PBEsol gives Si: silicon with 1 P added and 3 Si removed, in charge state −1, structure d1e729 an energy relative to the initial configuration of -0.22 eV.